a regular near-interface Si–Si bond in SiO₂/Si(001) model 2 (1.9 Å into the Si from interface 1, total charge +1, reaction: Si-H-Si → Si-Si + H on a nearby anion) was studied in r2SCAN + harmonic transition-state theory (remark: one path at one site in one model; the products have a lower arrangement; only H's modes are counted; no tunnelling; not checked against measurements), where its hydrogen-to-deuterium isotope effect on the backward reaction rate at 125 °C equals 5.0 and its hydrogen-to-deuterium isotope effect on the backward reaction rate at 400 °C equals 2.7.